crystal & symmetry & system & functional & remark & result \\
\hline
monoclinic K$_{2}$Co(CO$_{3}$)$_{2}$·4H$_{2}$O & P2$_{1}$/c & (10-1) face, terminated by 2 H, with a half-occupied layer of O$_{4}$H$_{4}$, O and KC beneath, from the bulk band edges & r2SCAN+U+rVV10 & - & VBM depth below vacuum 5.16 eV \\
monoclinic V$_{4}$NiCuO$_{12}$ & C2 & (100) face, terminated by 4 O, with 2 V and O beneath & r2SCAN+U & - & direction-averaged surface stress (tensile positive) 0.8 N/m \\
Ca(SCN)2 & C2/c & self-trapped electron & r2SCAN & - & self-trapping energy E$_{ST}$ 0.67 eV; energy level below the conduction band minimum 2.56 eV; energy cost of the lattice distortion 1.89 eV; hopping barrier 0.67 eV \\
triclinic Ti$_{9}$ScN$_{9}$ & P-1 & (001) face, N-terminated, with 2 Ti beneath & r2SCAN & - & WF 3.77 eV \\
monoclinic hafnium(IV) oxide & - & pair made of Si incorporated on the Hf sublattice and N incorporated on the O sublattice & PBE0 & some electrons of N_O–Si_Hf(-2) may be the host's own; some electrons of N_O–Si_Hf(-3) may be the host's own & (-3/-2) CTL above the VBM 5.88 eV \\
carborundum & - & $\mathrm{La_{i}}$ migration, 3C, charge state +3 & CCSD(T) embedded in RPA+ & The region's orbitals weren't clearly set apart from the rest in both structures, so the two regions may not be alike; this method missed its lab check & migration energy E$_{m}$ for 3D transport 3.20 eV \\
tetragonal Pd$_{5}$MgAs & P4/mmm & (001) face, terminated by a half-occupied layer of As, with 2 Pd beneath & r2SCAN & - & direction-averaged surface stress (tensile positive) 0.6 N/m \\
rhombohedral silicon oxide phosphate & R-3 & - & r2SCAN with HSE06 band edges & only lower bounds & p-type Fermi-level pinning energy relative to the valence band maximum 1.36 eV; n-type doping limit (E$_{CBM}$ − E$_{F}$) 2.11 eV \\
Sc3Ti5N8 & R-3m & (10-11) surface, ending in half a plane of Sc2Ti2 over 4 N & r2SCAN & - & WF 3.71 eV \\
Mg$_{1.5}$Zn$_{0.5}$PN$_{3}$ & Cmc2$_{1}$ & random solid solution & r2SCAN & - & atomic volume 10.7 Å^3/atom \\
orthorhombic AlSr$_{3}$Sb$_{3}$ & Cmce & antisite Sb on the Al sublattice & HSE06 & - & (+1/+2) CTL above the VBM 0.15 eV; (+1/+2) CTL below the CBM 0.87 eV; (0/+1) CTL above the VBM 0.42 eV; (0/+1) CTL below the CBM 0.60 eV; (-1/0) CTL above the VBM 0.94 eV; (-1/0) CTL below the CBM 0.08 eV \\
NaGdSe2 & R-3m & (0001) surface, ending in half a plane of Na over Se, from the bulk band edges & r2SCAN+rVV10 & - & EA 1.28 eV \\